Within HSE06-D3(BJ) on r2SCAN+rVV10 geometries, a bilayer of WSSe (Se-W-S from the bottom) on WSSe (S-W-Se from the bottom) in AbA BcB stacking (under a vertical pressure of 2 GPa, sites lettered from the bottom, anions in capitals) (remark: not checked against measurements) is found to have a Δφ (electrostatic potential in vacuum, above minus below) of -55.6 mV.